Simulation summary

NbWGe (space group P-62m) by HSE06 hybrid DFT -> calculated band-gap energy 0.00 eV